First-principles data

formula & symmetry & case & theory & result & observed \\
\hline
Lu2YN3 & Immm & - & r2SCAN & lowest ω$_{opt}$(Γ) (< 0 if imaginary) 111.4 1/cm & - \\
Ga3AlAs4 & P3m1 & -1.5% uniaxial strain along [0001] & GFN1-xTB (tight binding) & lowest ω$_{opt}$(Γ) (< 0 if imaginary) 39.51 1/cm & - \\
Y2Sc4AlN7 & Imm2 & - & PET-OMAD-S (machine-learned potential) & lowest ω$_{opt}$(Γ) (< 0 if imaginary) -215.2 1/cm & - \\
LuLaFe$_4$ & F$\bar{4}$3m & - & PET-OMat-S (machine-learned potential) & lowest ω$_{opt}$(Γ) (< 0 if imaginary) 115.6 1/cm & - \\
CdZn$_2$S$_2$Se & I$\bar{4}$m2 & +2% [100] uniaxial strain, lateral dimensions fixed & PBEsol & lowest ω$_{opt}$(Γ) (< 0 if imaginary) 61.10 1/cm & - \\
LaOBiSe$_2$ & P4/nmm & constrained to the LaOBiS$_2$ lattice & PBE+D3(BJ) & lowest ω$_{opt}$(Γ) (< 0 if imaginary) 24.42 1/cm & - \\
calcite-type MgCO$_3$ & - & +3.6% [11$\bar{2}$0] uniaxial strain & PBE & lowest ω$_{opt}$(Γ) (< 0 if imaginary) 191.7 1/cm; relative permittivity ε$_r$ (electronic contribution, averaged over directions) 2.741; zero-frequency electronic refractive index (directional average) 1.656 & unstrained MgCO3 (magnesite, R-3c): refractive index = 1.65 (orientation-averaged, visible, relative to air) \\
ordered Si$_{0.5}$Ge$_{0.5}$ & P$\bar{6}$m2 & -1.5% (10$\bar{1}$0) biaxial strain, out-of-plane dimension fixed & PBEsol & lowest ω$_{opt}$(Γ) (< 0 if imaginary) 57.64 1/cm & - \\